{"formula": "Au", "sg": "Fm-3m", "xc": "r2SCAN+D3(BJ)", "K0 [GPa]": 167, "observed": "bulk modulus 171 GPa"}
{"formula": "Pt2GeSi", "sg": "Pmc21", "xc": "MACE-MPA-0 (machine-learned potential)", "K0 [GPa]": 167}
{"formula": "Al5Ni", "sg": "C2/m", "xc": "EAM (force field)", "K0 [GPa]": 99}
{"formula": "Co3Rh3WTi", "sg": "P-4m2", "xc": "SevenNet-0 (machine-learned potential)", "K0 [GPa]": 208}
{"formula": "zinc silicon nitride", "sg": "R-3m", "xc": "PET-OMAD-S+D3(BJ) (machine-learned potential)", "K0 [GPa]": 265}
{"formula": "Ge2Si", "sg": "Imm2", "xc": "GFN1-xTB (tight binding)", "K0 [GPa]": 74}
{"formula": "Pb2GeSiO8", "sg": "I-4", "xc": "SevenNet-l3i5 (machine-learned potential)", "K0 [GPa]": 107}
{"formula": "MgCu2-type Al2Lu", "xc": "PET-OMat-S (machine-learned potential)", "K0 [GPa]": 82}
{"formula": "TaSrO3", "sg": "Pm-3m", "case": "on the lattice of BaTaO3", "xc": "DFT-PBE", "K0 [GPa]": 150}
{"formula": "GaAlIn2Sb4", "sg": "Pm", "xc": "PET-OMat-S (machine-learned potential)", "K0 [GPa]": 41}
{"formula": "ZnCdMg2S4", "sg": "R-3m", "xc": "DFT-PBEsol", "K0 [GPa]": 84}
{"formula": "CsKTe", "sg": "F-43m", "case": "on the lattice of CsKSe", "xc": "r2SCAN+D4", "K0 [GPa]": 26}
{"formula": "MnCo3Fe4", "sg": "P4/mmm", "xc": "MACE-MPA-0 (machine-learned potential)", "K0 [GPa]": 172}
{"formula": "AlBiO3", "sg": "R3c", "case": "at 5 GPa", "xc": "DFT-PBEsol", "K0 [GPa]": 167}
{"formula": "Al2GaInSb4", "sg": "P1", "case": "P1 order with 58% unlike pairs", "xc": "PET-MAD-S 1.6 (machine-learned potential)", "K0 [GPa]": 48}
{"formula": "Al3SbAs2", "sg": "P3m1", "xc": "PET-OMAD-S+D3(BJ) (machine-learned potential)", "K0 [GPa]": 64}
{"formula": "Cu4Mg4S5Se3", "sg": "R3m", "xc": "PET-OMat-S (machine-learned potential)", "K0 [GPa]": 59}
{"formula": "Mo2Zr2C3Si", "sg": "P6_3mc", "xc": "DFT-PBEsol", "K0 [GPa]": 239}
{"formula": "NbWTa", "sg": "Amm2", "xc": "MACE-MPA-0 (machine-learned potential)", "K0 [GPa]": 239}
{"formula": "Ga2Ca", "sg": "Fd-3m", "xc": "DFT-PBEsol", "K0 [GPa]": 56}
{"formula": "MoTi", "sg": "Cmmm", "xc": "optB88-vdW", "K0 [GPa]": 182}
{"formula": "Li2Ag3In3", "sg": "Cm", "xc": "PET-OMAD-S (machine-learned potential)", "K0 [GPa]": 62}
{"formula": "Ti2MgCaP4", "sg": "P4/mmm", "xc": "DFT-r2SCAN", "K0 [GPa]": 95}
{"formula": "Al7P6As", "sg": "Cm", "xc": "DFT-PBEsol", "K0 [GPa]": 85}
{"formula": "rock-salt SnTe", "sg": "Fm-3m", "xc": "PET-MAD-S 1.6 (machine-learned potential)", "K0 [GPa]": 38, "observed": "bulk modulus 42 GPa (NaCl type, mean cation polyhedral modulus, equals crystal's by symmetry)"}
{"formula": "cubic aluminium arsenide", "xc": "PET-MAD-S 1.6 (machine-learned potential)", "K0 [GPa]": 68, "observed": "bulk modulus 77 GPa (zincblende)"}
{"formula": "WZ indium(III) phosphide", "xc": "DFT-PBE", "K0 [GPa]": 59, "observed": "InP (cubic, F-43m): bulk modulus 71 GPa"}
{"formula": "LaFePtGe2", "sg": "I-4m2", "xc": "MACE-MPA-0 (machine-learned potential)", "K0 [GPa]": 87}
{"formula": "magnesia", "sg": "F-43m", "xc": "PET-OMat-S (machine-learned potential)", "K0 [GPa]": 113, "observed": "MgO (Fm-3m): bulk modulus 162 GPa (300 K)"}
{"formula": "cubic titanium monocarbide", "xc": "AM05", "K0 [GPa]": 270, "observed": "bulk modulus 241 GPa (single crystal, 298 K)"}
{"formula": "SnSi7", "sg": "P-43m", "case": "on the lattice of GeSi7", "xc": "GFN1-xTB (tight binding)", "K0 [GPa]": 100}
{"formula": "NbTaAg2S6", "sg": "Pmc2_1", "xc": "MACE-MPA-0 (machine-learned potential)", "K0 [GPa]": 22}